DFT results

compound	space group	system	theory	remark	result
PtPd5Si3	Amm2	(010)-oriented surface, 22.4 Å slab	PW91	doubtful: the k-mesh, or the interpolation on it, may be too coarse	near-Fermi-level density of states (DOS, window half-width ≈ 0.2 eV) 0.218 states/eV per atom
CuInGeSe4	I-4	neutral In vacancy, supercell of 35 atoms	DFT (PBEsol)	-	cell spin magnetic moment 0.963 μ_B; maximum site-projected spin moment 0.052 μ_B
ordered Sn0.5Si0.25Ge0.25Se1.5S0.5	-	atomically thin sheet	DFT (PBE)	-	ionization energy 5.93 eV
RuCoPtNi	P4mm	(110) surface, 3.7 Å film	DFT (PBEsol)	-	work function Φ 5.23 eV
ordered LiTa0.5Nb0.5O3	C2	-	DFT (LDA)	doubtful	harmonic mean of the directional hole effective masses 1.347 mₑ
rutile-type ZrO2	P42/mnm	(001) surface, 8.1 Å film	DFT (r2SCAN)	-	mean distance to the closest neighbouring atom 2.013 Å; distance between the top and bottom atomic planes of the slab 6.454 Å; separation of the closest pair of atoms 1.961 Å
ZrGa3	I4/mmm	(100)-oriented surface, 3.9 Å slab	DFT (PBE)	-	surface energy 1.39 J m⁻²
SnCuO2	P4/nmm	-	DFT (PBEsol)	-	near-Fermi-level density of states (DOS, window half-width ≈ 0.2 eV) 0.336 states/eV per atom